{"formula": "monoclinic ordered NbReSe3.5Te0.5", "sg": "#6", "xc": "PBE+D3(BJ)", "distance from selenium to the closest atom in its first coordination shell [Å]": 2.472, "longest Se bond length in the first coordination shell [Å]": 2.615}
{"formula": "monoclinic PbTiTa2Se8", "sg": "#8", "xc": "GGA-PBEsol", "distance from selenium to the closest atom in its first coordination shell [Å]": 2.360, "longest Se bond length in the first coordination shell [Å]": 2.690}